Within hybrid DFT (HSE06), a (110)-oriented film of Ta4VMo (about 9 Å thick) is found to have a calculated VBM–CBM gap of 0.00 eV.